Compound  Symmetry  Theory  Result
iron pyroborate  P-1, No. 2  r2SCAN+U  maximum sphere-projected spin moment 3.43 μ_B
Bi2FeF8 (bismuth iron fluoride)  C2/m, No. 12  r2SCAN+U+rVV10  maximum sphere-projected spin moment 3.52 μ_B
NbMn4P2 (niobium manganese phosphide)  P42/mnm, No. 136  DFT (r2SCAN)  maximum sphere-projected spin moment 2.11 μ_B; average spin splitting in the highest 1 eV of occupied states 0.071 eV; splitting between spin-up and spin-down bands averaged over the bottom 1 eV of empty states 0.069 eV; maximum spin polarisation of the current 47 %; energy of the lowest competing magnetic order relative to the lowest altermagnetic order 5.1 meV per magnetic atom
CaMnCuGe2 (calcium manganese copper germanide)  I-4m2, No. 119  DFT (r2SCAN)  maximum sphere-projected spin moment 3.69 μ_B
Nb-Mn-Rh-Ga compound NbMnRhGa  F-43m, No. 216  DFT (r2SCAN)  maximum sphere-projected spin moment 3.35 μ_B
Ag3AuIn3O8 (silver gold indium oxide)  P-1, No. 2  DFT (r2SCAN)  maximum sphere-projected spin moment 0.29 μ_B
V-Zn compound V3Zn4  P63/m, No. 176  DFT (r2SCAN)  maximum sphere-projected spin moment 1.67 μ_B
TlMn(BO3)2  P-1, No. 2  r2SCAN+U  maximum sphere-projected spin moment 3.39 μ_B
TlNiCrCl6 (thallium nickel chromium chloride)  P312, No. 149  r2SCAN+U+rVV10  maximum sphere-projected spin moment 2.74 μ_B
Ba2CuRuO6 (barium copper ruthenium oxide)  I4/mmm, No. 139  r2SCAN+U  maximum sphere-projected spin moment 1.06 μ_B
La-Co-Ga compound LaCoGa  Pnma, No. 62  DFT (r2SCAN)  maximum sphere-projected spin moment 1.45 μ_B; energy of the lowest competing magnetic order relative to the lowest altermagnetic order -4.4 meV per magnetic atom
Fe-Ru-Al compound Fe4RuAl5  P4/mmm, No. 123  DFT (r2SCAN)  maximum sphere-projected spin moment 2.24 μ_B